Calculations on the C_O-Mg_Hf associate in monoclinic HfO₂ with HSE06 yield a binding energy E_b ((C_O-Mg_Hf)[2+] formed from C_O[4+] + Mg_Hf[2-], positive if bound) of 3.43 eV, a binding energy E_b ((C_O-Mg_Hf)[1+] formed from C_O[3+] + Mg_Hf[2-], positive if bound) of 2.60 eV, a binding energy E_b ((C_O-Mg_Hf)[0] formed from C_O[2+] + Mg_Hf[2-], positive if bound) of 2.03 eV, a binding energy E_b ((C_O-Mg_Hf)[2-] formed from C_O[0] + Mg_Hf[2-], positive if bound) of 0.46 eV and a binding energy E_b ((C_O-Mg_Hf)[4-] formed from C_O[2-] + Mg_Hf[2-], positive if bound) of -1.52 eV.
With r2SCAN, we obtain for a (110)-oriented surface of SnGaMn in I4/mmm (top layer half a layer of Mn, then GaSn) a workfunction of 3.80 eV.
Calculations on Sb_Se in ZrSe₃ in P2₁/m (at (0.61, 0.25, 0.83) on a 2e lattice site) with r2SCAN+rVV10 with HSE06 band edges yield an ε(0/1-) − E_v of 0.72 eV and an E_c − ε(0/1-) of 0.32 eV.
With r2SCAN with HSE06 band edges, we obtain for V_In in InScAg₂O₄ in P3̄m1 (remark: further charges may be stable) a PL FWHM (300 K, electron capture, initial charge -2) of 0.41 eV.